Computed values

At the DFT (LDA) level, the tetragonal (P42/nmc) phase of HfO2 doped with Mg on 3.12% of cation sites, with 1.56% of the O sites vacant for charge compensation (on a (111) polar-phase template at +1% epitaxial strain, in its own energetically favored orientation, one Hf31MgO63 quasirandom configuration) (remark: not checked against measurements; the tetragonal cell is distorted, and is tetragonal only on average) shows a shortest axis of the pseudocubic unit cell of 5.008 Å, a pseudocubic lattice parameter bpc, with apc ≤ bpc ≤ cpc of 5.044 Å and a longest pseudocubic axis of 5.114 Å. At the r²SCAN+rVV10 level, the tetragonal (P42/nmc) phase of ZrO2 doped with Ca on 3.12% of cation sites, with 1.56% of the O sites vacant for charge compensation (on a (001) polar-phase template at -2% epitaxial strain, in its own energetically favored orientation, one Zr31CaO63 quasirandom configuration) (remark: not checked against measurements) shows a shortest axis of the pseudocubic unit cell of 4.963 Å, a pseudocubic lattice parameter bpc, with apc ≤ bpc ≤ cpc of 5.129 Å and a longest pseudocubic axis of 5.167 Å. According to DFT-PBEsol, antipolar orthorhombic (Pbca) ZrO2 with Ge on 12.5% of the cation sites, with the dopants filling adjacent cation planes in turn, normal to the polar phase's c axis (Zr28Ge4O64 supercell, zero stress) (remark: not checked against measurements) has a shortest axis of the pseudocubic unit cell of 5.008 Å, a pseudocubic lattice parameter bpc, with apc ≤ bpc ≤ cpc of 5.015 Å and a longest pseudocubic axis of 5.228 Å. At the DFT (r2SCAN) level, Ce-doped antipolar orthorhombic Pbca Hf0.5Zr0.5O2 with 6.25% of the cation sites occupied by Ce (on a (001) polar-phase template at +2% epitaxial strain, in its own energetically favored orientation, one Hf15Zr15Ce2O64 quasirandom configuration) (remark: not checked against measurements) shows a shortest axis of the pseudocubic unit cell of 4.976 Å, a pseudocubic lattice parameter bpc, with apc ≤ bpc ≤ cpc of 5.180 Å and a longest pseudocubic axis of 5.392 Å. At the hybrid DFT (HSE06) level, monoclinic P21/c HfO2 co-doped with In (3.12%) and Ta (3.12%) on the cation sublattice (fully relaxed Hf30InTaO64 supercell, one special quasi-random structure) (remark: not checked against measurements) shows a shortest axis of the pseudocubic unit cell of 5.125 Å, a pseudocubic lattice parameter bpc, with apc ≤ bpc ≤ cpc of 5.171 Å and a longest pseudocubic axis of 5.303 Å. At the DFT (LDA) level, antipolar orthorhombic (Pbca) ZrO2 with C on 3.12% of the cation sites (stress-free, one quasi-random Zr31CO64 cell) (remark: not checked against measurements) shows a shortest axis of the pseudocubic unit cell of 4.996 Å, a pseudocubic lattice parameter bpc, with apc ≤ bpc ≤ cpc of 5.037 Å and a longest pseudocubic axis of 5.207 Å. At the r²SCAN+rVV10 level, monoclinic ZrO2 (P21/c) (on a (011) polar-phase template at +2% epitaxial strain, each phase in its own minimum-energy orientation) (remark: not checked against measurements) shows a shortest axis of the pseudocubic unit cell of 4.939 Å, a pseudocubic lattice parameter bpc, with apc ≤ bpc ≤ cpc of 5.049 Å and a longest pseudocubic axis of 5.376 Å. According to DFT (LDA), tetragonal (P42/nmc) Hf0.5Zr0.5O2 with Al on 3.12% of the cation sites, Sc on 3.12% of the cation sites and compensating vacancies on 1.56% of the O sites (stress-free, one quasi-random Hf15Zr15AlScO63 cell) (remark: not checked against measurements; the tetragonal cell is distorted, and is tetragonal only on average) has a shortest axis of the pseudocubic unit cell of 5.012 Å, a pseudocubic lattice parameter bpc, with apc ≤ bpc ≤ cpc of 5.024 Å and a longest pseudocubic axis of 5.097 Å.